DFT results

crystal, theory, remark, segregation energy referenced to the solute's lowest-energy site in bulk Al (negative values favor segregation) [eV]
magnesium grain-boundary diffusion along the CSL Σ5 (210)[001] symmetric tilt boundary in face-centred cubic aluminum, RPBE, the same calculation in r2SCAN missed its lab check, -0.35